{"compound": "amorphous multicomponent oxide with In, Ga and Zn cations in a mole ratio of 1:1:4", "system": "Zn atom (bonded to 5 O; to 4 O without the defect; 3.98 Å from the defect) at an O vacancy (charge +2; the missing O was bonded to 4 Zn; nearest metals Zn at 1.9 Å, Zn at 2.0 Å, Zn at 2.2 Å, Zn at 2.5 Å and Zn at 3.4 Å)", "method": "LAK on r2SCAN geometries", "remark": "such values missed their lab check; a learned potential made the glass; includes a lasting rearrangement of the glass", "C_Q (e²qQ/h) of ⁶⁷Zn [MHz]": 14.4}
{"compound": "Si(110), with one H on each top Si atom", "system": "etch step (*Si)SiCl3 → *SiCl + SiCl2(g) (SiCl2 leaving; once the site has reacted with 2 HCl), 1.25 nm² cell", "method": "transition-state theory on rev-vdW-DF2//r2SCAN+rVV10", "remark": "r2SCAN+rVV10 missed its lab check on barriers; a higher saddle may lie on the way; a lower path may exist; other bonds change too", "log10 of the barrier-crossing rate constant in s⁻¹ at 25 °C": 0.1, "log10 of the barrier-crossing rate constant in s⁻¹ at 250 °C": 5.5, "log10 of the barrier-crossing rate constant in s⁻¹ at 600 °C": 8.4}
{"compound": "reaction ScSi(s) + SiHCl3(g) → ScCl3(s) + 2 Si(s) + 1/2 H2(g)", "method": "optB88-vdW//rev-vdW-DF2", "remark": "not checked against measurements", "ΔE_rxn (electronic) [eV]": -3.19, "Δ_rG at 200 °C, p_i = 1 bar for every gas [eV]": -2.60, "Δ_rG at 300 °C, p_i = 1 bar for every gas [eV]": -2.48, "Δ_rG at 400 °C, p_i = 1 bar for every gas [eV]": -2.37}
{"compound": "InGaZnO4", "space_group": "P2/m", "system": "vanadium (V, which isn't a vacancy) on Ga's site, Ga and Zn ordered in rows, charge 0, spin 1, about Cs symmetry, nucleus: In with 6 O at 2.15 to 2.21 Å, 3.63 Å from the atom with the most spin, mean of 2 alike", "method": "HSE", "C_Q(¹¹⁵In) [MHz]": 150, "η_EFG": 0.81, "net spin within the atom's Voronoi cell [electrons]": 0.002, "local s-channel spin population (PAW-sphere projection) [electrons]": 0.002, "p-orbital spin population in the atom's PAW sphere [electrons]": 0.001}
{"compound": "a bilayer of GaSe-type GaInS2 (S-In-Ga-S from the bottom) on GaSe-type GaInS2 (S-Ga-In-S from the bottom) with its upper layer shifted 5/6 of the cell's long diagonal from AbbA AccA stacking", "system": "sites lettered from the bottom, anions in capitals, AbbA BaaB is at 1/3", "method": "r2SCAN+rVV10", "remark": "not checked against measurements", "energy relative to AbbA BaaB stacking [meV per unit cell]": 45.29, "interlayer spacing d (between the facing atomic planes) [angstrom]": 3.447}
{"compound": "Rh(111)/double-layer graphene coincidence interface containing Cu", "system": "one solute atom in 0.81 nm², cells matched 13:16 at the surfaces, in-plane twist 13.9°, graphene strains -1.6% and -1.6%", "method": "r2SCAN+rVV10", "remark": "not checked against measurements; an idealized interface, with no sites tried inside the graphene; the host has moments that may be an artifact", "free-surface segregation energy from a substitutional site in bulk Rh (negative if bound) (solute on the graphene fracture surface) [eV]": 3.16}
{"compound": "amorphous oxide of Ga and Zn in the atomic ratio 1:1", "system": "O atom (bonded to 1 Ga and 2 Zn; 3.39 Å from the defect) at interstitial H (charge -1; as a hydroxyl; nearest metals Zn at 2.6 Å, Ga at 2.6 Å, Zn at 2.7 Å, Zn at 2.8 Å and Ga at 2.9 Å)", "method": "r²SCAN", "remark": "not checked against measurements; a learned potential made the glass; metals trap two of the electrons; without the cell's charged background, about 0.2 eV higher per unit of positive charge; with the core hole its sign may differ", "initial-state O 1s core-level binding energy shift relative to the O average in the defect-free film [eV]": -0.24, "initial-state oxygen 1s core-electron binding energy minus that of the same atom without the defect [eV]": 0.01}
{"compound": "aminated monoclinic HfO2(001) (bridging NH2: 3.8 nm⁻², bridging OH: 3.8 nm⁻²)", "system": "surface O atom (bonded to 2 Hf, and to Mo of the adsorbate; accepting an H bond from O; 0.3 Å below the adsorbate-free surface's top heavy atom) beside the adsorbed product of the step N-H* + MoO2Cl2 → N-MoO2Cl* + HCl, adsorbate coverage of 0.95 per nm²", "method": "r2SCAN ΔSCF on r2SCAN+rVV10 geometries", "remark": "its lab check passed, but had no case like this; the surface is metastable, as it has a lower form; the product may have lower forms", "binding energy E_b of the oxygen 1s level with respect to the vacuum level of the surface without adsorbates (calibrated to one measured line) [eV]": 534.82, "O 1s BE shift from the substrate signal [eV]": 0.11, "initial-state part of BE(O 1s) − BE(substrate O 1s) [eV]": 0.14, "relaxation contribution to the O 1s chemical shift with respect to the substrate peak [eV]": -0.03}
{"compound": "uncovered (111) face of aluminum", "system": "Cl atom (bonded to Ta, and to Al of the surface; Cl-Ta 2.50 Å, Cl-surface Al 2.32 Å; one of 2 alike) of intact adsorbed TaCl5, adsorbate coverage of 0.91 per nm²", "method": "PBEsol ΔSCF on r2SCAN+rVV10 geometries", "remark": "its lab check passed, but had no case like this", "Cl 2p3/2 BE (vs. E_F, one-point calibration to experiment) [eV]": 199.11}
{"compound": "reaction of AlHF2 with H2 to form AlH2F and HF in the gas phase", "method": "collision-limit rate theory on ωB97M-V//ωB97X-D3(BJ)", "remark": "this method missed its lab check on rates; no saddle was found, and the real rate may be far lower", "base-10 logarithm of an upper limit to the limiting high-pressure rate constant k_∞ in cm³ molecule⁻¹ s⁻¹ at 100 °C": -32.5, "base-10 logarithm of an upper limit to the limiting high-pressure rate constant k_∞ in cm³ molecule⁻¹ s⁻¹ at 200 °C": -27.3, "base-10 logarithm of an upper limit to the limiting high-pressure rate constant k_∞ in cm³ molecule⁻¹ s⁻¹ at 300 °C": -24.0, "base-10 logarithm of an upper limit to the limiting high-pressure rate constant k_∞ in cm³ molecule⁻¹ s⁻¹ at 400 °C": -21.6}
{"compound": "rhodium (100) surface, bare before adsorption, with 7.0 × 10¹⁴ Br atoms/cm² adsorbed", "system": "1.15 nm² surface cell", "method": "RPBE//r2SCAN+rVV10", "remark": "its electronic state is in doubt; r2SCAN+rVV10 missed its lab check on level shifts; r2SCAN+rVV10's magnetism here may be an artefact", "work function [eV]": 4.18, "shift in work function (ΔΦ) caused by the surface modification [eV]": -0.74}
{"compound": "Sn_Rh at the Σ3 (112)[1-10] STGB in CsCl-type RhAl", "system": "optimal segregation site, A = 0.87 nm² per solute atom", "method": "r²SCAN", "nearest Rh neighbor distance of the Sn solute [angstrom]": 2.60, "nearest Al neighbor distance of the Sn solute [angstrom]": 2.72, "atoms-in-molecules (AIM) charge of the Sn solute atom [e]": -0.41, "atomic volume of the Sn solute (Voronoi) [Å³]": 15.4}